DFT results

Compound, System, Functional, Remark, Result
"wz-CoO(0001) with 5.7 bridging OH nm⁻², as a model of the native oxide on cobalt", "reaction [C2H5O]* + Hf(NMe2)4 → NMe2* + [C2H5O]Hf(NMe2)3 (Hf(NMe2)4 = tetrakis(dimethylamido)hafnium) at a full inhibitor layer of ethanol (bound by EtOH + OH* → C2H5O* + H2O; 5.7 per nm²), 1.40 nm² cell", r2SCAN+rVV10, an unconfirmed saddle, "d_TS(Hf–O), reacting atoms 3.62 angstrom; d_TS(N–Co), reacting atoms 3.03 angstrom; d_TS(Hf–N), reacting atoms 2.14 angstrom"
clean Cu(111), "reaction [C2H3O2]* + HfCpCl3 → Cl* + [C2H3O2]Hf(C5H5)Cl2* (HfCpCl3 = trichloro(cyclopentadienyl)hafnium) at a full inhibitor layer of acetic acid (bound by AcOH → C2H3O2* + ½ H2; 6.7 per nm²), 1.48 nm² cell", r2SCAN+rVV10, -, "d_TS(Hf–O), reacting atoms 2.12 angstrom; d_TS(Hf–Cl), reacting atoms 3.05 angstrom; d_TS(Cl–Cu), reacting atoms 2.46 angstrom"
amorphous HfO₂ with 6.7 OH per 100 Å² of surface, "reaction HfCl4 → HfCl3* + Cl* at a full inhibitor layer of FC6H4NH2 (bound by FC6H4NH2 + OH* → C6H5NF* + H2O; 3.3 per nm²), less one molecule per cell,, 1.19 nm² cell", r2SCAN+rVV10, one patch of a glass that a learned potential made, "d_TS(Hf–O), reacting atoms 2.79 angstrom; TS Cl···Hf distance, shorter reacting contact 2.58 angstrom; longer of the two reacting Cl-Hf distances at the TS 2.80 angstrom"
amorphous Si₃N₄ with 4.3×10¹⁴ cm⁻² NH₂ and 4.3×10¹⁴ cm⁻² NH, "reaction [C6H5O]* + HfCl4 → Cl* + [C6H5O]HfCl3 at a full inhibitor layer of phenol (bound by phenol → C6H5O* + H*; 1.7 per nm²), less one molecule per cell,, 1.16 nm² cell", r2SCAN+rVV10, an unconfirmed saddle; one patch of a glass that a learned potential made; the slab has a lower form, "d_TS(Hf–O), reacting atoms 2.01 angstrom; d_TS(Cl–Si), reacting atoms 3.42 angstrom; d_TS(Hf–Cl), reacting atoms 2.55 angstrom; d_TS(O–Si), reacting atoms 5.48 angstrom"